Simulation summary

[DFT (r2SCAN)] KAg2PO3S in Cm, on the lattice of KNa2PO3S: static dielectric constant = 10
[DFT-PBEsol] tetragonal ordered BaZr0.5Ti0.5N2 in P4mm, tetragonal (remark: doubtful): static dielectric constant = 37
[DFT-PBEsol] rhombohedral zinc hexafluorostannate in R-3, rhombohedral, +1.5% biaxial strain in the (0001) plane: static dielectric constant = 6
[DFT (r2SCAN)] triclinic ordered AgAlSeTe0.5S0.5 in P1, triclinic: static dielectric constant = 9
[DFT-PBEsol] rhombohedral BeHgZn2S4 in R3m, rhombohedral (remark: doubtful): static dielectric constant = 11
[DFT-PBEsol] tetragonal ordered ZnS0.25Se0.5Te0.25 in I-42m, tetragonal, -3% uniaxial strain along [001], other dimensions held: static dielectric constant = 10
[DFT (r2SCAN)] orthorhombic Mg2CdSe2Te in Cmc21, orthorhombic, -3% uniaxial strain along [100], other dimensions held: static dielectric constant = 8
[DFT (r2SCAN)] SrCaAlTaO6 in F-43m (remark: doubtful: two programs disagree under PBEsol): static dielectric constant = 60
[DFT-PBEsol] monoclinic CsCl2 in C2/m, monoclinic: static dielectric constant = 9
[DFT-PBEsol] monoclinic ordered Mg0.25Cd0.75Te0.75S0.25 in Cm, monoclinic (remark: doubtful): static dielectric constant = 10
[r²SCAN+D3(BJ)] CsRb2KH4 in P4/mmm: static dielectric constant = 11
[DFT-PBEsol] monoclinic bismuth tantalate in Cm, monoclinic: static dielectric constant = 22; vs experiment: BiTaO4 (phase not stated): static permittivity = 43.5 (ceramic, microwave frequency)
[DFT-PBEsol] orthorhombic Si2CN4 in Aea2, orthorhombic, +0.5% biaxial strain in the (001) plane: static dielectric constant = 7
[DFT-PBEsol] Ca3N2 in R-3c (remark: doubtful): static dielectric constant = 17
[DFT-PBEsol] rhombohedral CdSiBr6 in R-3, rhombohedral (remark: doubtful): static dielectric constant = 16
[DFT (r2SCAN)] tetragonal Na2CsNbO4 in I-42m, tetragonal, on the lattice of Na2TlNbO4: static dielectric constant = 6
[SG4] orthorhombic Cs2PdTe2 in Immm, orthorhombic (remark: doubtful): static dielectric constant = 11
[DFT-PBEsol] orthorhombic ordered Mg0.5Cd0.5Se0.25Te0.75 in Fmm2, orthorhombic: static dielectric constant = 9
[DFT-PBEsol] Be2Cd2ZnHgS6 in Cm, +1.5% shear strain between [100] and [010] (remark: doubtful): static dielectric constant = 11
[DFT (r2SCAN)] orthorhombic BaYCuS3 in Cmcm, orthorhombic: static dielectric constant = 14
[r²SCAN+D4] orthorhombic thiophosphoryl fluoride in Pmn21, orthorhombic: static dielectric constant = 3
[DFT (r2SCAN)] orthorhombic Cs2Pd2PtSe4 in Fmmm, orthorhombic, -0.75% biaxial strain in the (010) plane: static dielectric constant = 9
[DFT-PBEsol] orthorhombic ScSn2TaO6 in Amm2, orthorhombic: static dielectric constant = 40
[DFT-PBEsol] cubic GaNbF6 in Fm-3m, cubic: static dielectric constant = 11
[DFT-PBEsol] Ca4TeSF4 in C2/m, on the lattice of Ca4SeSF4: static dielectric constant = 10
[DFT-PBEsol] cubic MgTiRhIn in F-43m, cubic (remark: doubtful): static dielectric constant = 43
[DFT-PBEsol] monoclinic CdN6 in C2, monoclinic, at 5 GPa: static dielectric constant = 14
[DFT-PBEsol] hexagonal ordered In1.5Al0.5O3 in P-6m2, hexagonal: static dielectric constant = 19
[DFT-PBEsol] tetragonal NaLiSrSiO4 in I-4, tetragonal: static dielectric constant = 11
[DFT (r2SCAN)] hexagonal BaCdOSe in P63mc, hexagonal: static dielectric constant = 11
[DFT (r2SCAN)] monoclinic BiSO3F in P21/m, monoclinic: static dielectric constant = 17
[DFT (r2SCAN)] monoclinic wolframite scandium niobate, +2% biaxial strain in the (001) plane: static dielectric constant = 26